PBEsol predicts that a neutral Pd-on-Si antisite in dipalladium silicide (Pd2Si) (Pnma, No. 62) (24-atom cell) has a mean density of states in a window of roughly ±0.4 eV centred on E_F of 0.326 states/eV per atom.
PBEsol predicts that a PdCo2(0 0 1) slab (Immm, No. 71) (11.9 Å film) has an E_vac − E_F of 4.36 eV.
r²SCAN+D3(BJ) predicts that a freestanding sheet of TaZrS2Se2 (Pm, No. 6) (1 layer) has an average nearest-neighbor distance of 2.531 Å, a separation of the outermost nuclei along the surface normal of 3.119 Å, a unit-cell edge length a of 3.561 Å and a lattice parameter b of 6.202 Å.
rev-vdW-DF2 predicts that a neutral Si monovacancy (site 4 of 5) in Si5C (P-6m2, No. 187) (36-atom cell, Si-rich) (remark: doubtful: it includes the strain energy of another functional's geometry) has an E_f of 1.63 eV.
optB88-vdW gives a freestanding sheet of ordered GaTe0.5Se0.5 (P6_3mc, No. 186) (3 layers) (remark: doubtful) an electron affinity (EA) of 4.16 eV.
PBEsol predicts that a (001) film of W2Re (about 13 Å thick ({110} on the underlying cubic axes)) has a calculated band gap of 0.00 eV.
PBEsol gives a NiFeAs4(11-20) slab (R-3m, No. 166) (6.1 Å film) (remark: doubtful) a mean density of states in a window of roughly ±0.2 eV centred on E_F of 0.625 states/eV per atom.
LDA predicts that I-site Se (5-fold site) in Nb2Cs2I3Br3 (Amm2, No. 38) (1 in 9) has a calculated largest energy gap near the Fermi level of 0.438 eV and a calculated E_gap (HOMO-LUMO) of 0.000 eV.
PBEsol gives Ag6ScZr (P-6m2, No. 187) a heat of formation of -0.10 eV/atom.
LDA predicts that the (001) surface of Na4OBr2 (I4/mmm) (7.3 Å film) has a valence band maximum below the vacuum level of 4.54 eV.
Stillinger-Weber (force field) gives Hg2SSe (Pmn21) a shear modulus (VRH average) of 21.32 GPa, a Young's modulus (Voigt–Reuss–Hill average) of 57.14 GPa, a Voigt-Reuss-Hill Poisson ratio ν_VRH of 0.340, an aggregate compressional wave velocity V_P of 3.314 km s⁻¹, a transverse acoustic velocity v_T in polycrystalline form of 1.632 km s⁻¹ and a Debye temperature from elastic constants of 182.9 K.
PBEsol gives a NiCoHfSi2(1 0 0) slab (I-4m2, No. 119) (5.5 Å film) an E_vac − E_F of 4.67 eV.